| crystal | system | functional | remark | result |
|---|---|---|---|---|
| clean NiSi(010) surface (indexed in Pnma with b as the shortest axis) | Si atom (bonded to 3 H and N, and to 2 Ni of the surface) of intact adsorbed SiH3(NMe2), coverage = 0.89/nm2 | PBEsol ΔSCF on r2SCAN+rVV10 geometries | not checked against measurements; the thin slab distorts; the surface is metastable, as it has a lower form | core-level Si 2p3/2 binding-energy shift (relative to Si bonded to 3 H and N in gaseous SiH3(NMe2), after adding the adsorbate-free surface's work function) -0.93 eV |
| β-Si3N4(0001) slab terminated by 6.0 NH2 and 6.0 NH per square nanometer of surface | Si atom (in a molecule with no bond to the surface; bonded to 3 O and C) of intact adsorbed (3-aminopropyl)triethoxysilane, coverage = 0.67/nm2 | HSE06 ΔSCF on r2SCAN+rVV10 geometries | not checked against measurements | core-level Si 2p3/2 binding-energy shift (relative to Si bonded to 3 O and C in gaseous APTES) -0.57 eV |
| hydrogen-terminated silicon (111) with one hydrogen atom on each outermost silicon atom | Si atom (in SiH3; bonded to 3 H, and to Si of the surface) of reacted SiH2 (turned into SiH3 (with H from the slab, on Si)), coverage = 0.87/nm2 | PBEsol ΔSCF on r2SCAN+rVV10 geometries | not checked against measurements; other products may be lower | Si 2p3/2 XPS peak shift in binding energy, referenced to Si with 2 bonded H neighbours in SiH2 vapour -3.60 eV |
| bare α-quartz SiO2(0001), closed by siloxane bridges | Si atom (in C3H9Si; bonded to 3 C, and to O of the surface) of the adsorbed product of the step SiMe3(NMe2) → SiMe3* + NMe2*, coverage 0.70 per nm² | r2SCAN ΔSCF on r2SCAN+rVV10 geometries | not checked against measurements; the product may have lower forms | Si 2p3/2 core-level shift relative to Si bonded to N and 3 C in gas-phase SiMe3(NMe2) 0.61 eV; ΔEIS(Si 2p3/2) relative to Si bonded to N and 3 C in gaseous (dimethylamino)trimethylsilane 1.14 eV; ΔBE_final(Si 2p3/2) vs. Si bonded to N and 3 C in gas-phase SiMe3(NMe2) -0.53 eV |
| hydroxylated wurtzite ZnO(0001) (5.6 bridging OH/nm²) | Si atom (bonded to 2 H and 2 I, and to O of the surface) of intact adsorbed SiH2I2, coverage = 0.92/nm2 | PBEsol ΔSCF on r2SCAN+rVV10 geometries | not checked against measurements; the slab has an unscreened polarization field; at best metastable, as a reacted form is lower; a bond of the surface opens | EB(Si 2p3/2) − EB(Si 2p3/2, Si bonded to 2 H and 2 I in SiH2I2 gas) -3.34 eV |
| hydroxylated monoclinic HfO2(-111), with 2.3 terminal OH and 2.3 bridging OH per nm² | Si atom (bonded to 3 I, and to O of the surface) of intact adsorbed SiI4, coverage 0.76 per nm² | HSE06 ΔSCF on r2SCAN+rVV10 geometries | not checked against measurements; partly dissociated, with a bond stretched by over 18%; at best metastable, as a reacted form is lower | Si 2p3/2 XPS peak shift in binding energy, referenced to Si with 4 bonded I neighbours in SiI4 vapour -0.94 eV |
| hydroxylated monoclinic ZrO2(-111), with 4.5 bridging OH per nm² | Si atom (bonded to 3 H and Si) of intact adsorbed Si2H6, coverage 0.75 per nm² | HSE06 ΔSCF on r2SCAN+rVV10 geometries | not checked against measurements; a bond of the surface opens | Si 2p3/2 core-level shift (CLS) from the line of Si with bonds to 3 H and to Si in gas-phase Si2H6 -2.34 eV |